| formula | functional | remark | E_m of the substitutional Si–Ir vacancy pair along [1-10] [eV] | E_m of the substitutional Si–Ir vacancy pair along [11-1] [eV] | Si interstitial(cy) migration barrier along [1-10] [eV] |
|---|---|---|---|---|---|
| silicon diffusing along a symmetric Σ3 (112)[1-10] tilt boundary in FCC iridium | r²SCAN | this method missed its lab check | 1.34 | 1.48 | 1.68 |